CrIrI6 (C2, #5) was studied in r2SCAN+U+rVV10, where its formation energy equals -0.37 eV per atom.

Ni9AlSi2 (P4/mmm) was studied in DFT-r2SCAN, where its field gradient Vzz (Al) equals 0.11 ×10²¹ V/m², its field gradient's asymmetry (Al) equals 0.00, its quadrupole coupling size (Al) equals 0.407 MHz, its highest NQR line (Al) equals 0.122 MHz, its field gradient Vzz (Si) equals -0.06 ×10²¹ V/m² and its field gradient's asymmetry (Si) equals 0.00.

orthorhombic inverse perovskite Ca3SiO (Pnma, #62) was studied in r2SCAN shifted to the HSE06 gap, where its calculated onset above band gap equals 0.01 eV, its onset of direct absorption at 10 per μm equals 1.21 eV, its direct absorption at 589 nm equals 24 per μm and its efficiency of an ideal solar cell 0.5 μm thick by direct absorption equals 19.3 %.

Within DFT-r2SCAN, AgScO2 (P63/mmc) is found to have an electron effective mass of 0.63 electron masses.